Simulation summary

Ba2Te2Se3S in Fmm2, orthorhombic was studied in HSE06 (remark: doubtful: the cell and its end members may not have kept one structure), where its energy of mixing ΔE_mix (reference states: BaTeSe2 and BaTeS2, both in space group P4mm) equals 6.985 meV atom⁻¹.

Within r2SCAN, BaTeSeS in Pmm2, orthorhombic (remark: doubtful: the cell and its end members may not have kept one structure) is found to have an energy of mixing ΔE_mix (reference states: BaTeSe2 and BaTeS2, both in space group P4mm) of 13.13 meV atom⁻¹.